{"compound": "A15 Cr3Ge", "system": "Ni_Ge, 1-in-8 replacement", "method": "DFT (PBEsol)", "substitution energy [eV]": 0.76}
{"compound": "LaAg3Al2", "space_group": "P6/mmm", "system": "Zn substituting for Al, 1 in 12", "method": "MACE-MPA-0 (machine-learned potential)", "substitution energy [eV]": 0.03}
{"compound": "AlGa3As4", "space_group": "No. 4", "system": "Cd_Ga (site 3 of 3), 1-in-12 replacement", "method": "HSE06 hybrid DFT", "remark": "doubtful: it includes the strain energy of another functional's geometry", "substitution energy [eV]": 1.00}
{"compound": "α-TeVO4", "system": "In_V, 1-in-8 replacement", "method": "r2SCAN+D3(BJ)-ATM", "remark": "doubtful: it includes the strain energy of another functional's geometry", "substitution energy [eV]": 3.05}